First-principles data

Calculations on SbNbTe4 in P-6m2 with r2SCAN+rVV10 (remark: doubtful: it includes the strain energy of another functional's geometry) yield a formation energy of -0.17 eV/atom.
With DFT (PBEsol), we obtain for SnGe2SiO8 in Pmmm (remark: doubtful: it includes the strain energy of another functional's geometry) a formation energy of -1.91 eV/atom.